Crystal  Symmetry  System  Theory  Remark  Result
cubic HfN  Fm-3m  interstitial chlorine diffusion, resting configuration: Cl substitutes for N and expels it, in Cl2 gas at 1 bar, ideal dilute solution without compound formation  r2SCAN+rVV10 + harmonic transition-state theory on rescaled r2SCAN geometries and vibrations  not checked against measurements; the small cell strains the interstitial, raising its energy; the small cell strains the saddle, raising its energy  common logarithm of the permeability coefficient in atoms per metre per second at 100 °C -109.5; common logarithm of the permeability coefficient in atoms per metre per second at 400 °C -53.0; common logarithm of the permeability coefficient in atoms per metre per second at 800 °C -26.7
Ni3Al  Pm-3m  N migration by the interstitial mechanism, under 1 bar of N2, as if the solution stayed dilute and no compound formed  PBEsol + harmonic transition-state theory on rescaled r2SCAN geometries and vibrations  not checked against measurements; run without spin, though r2SCAN would give the crystal moments  common logarithm of the permeability coefficient in atoms per metre per second at 800 °C 9.9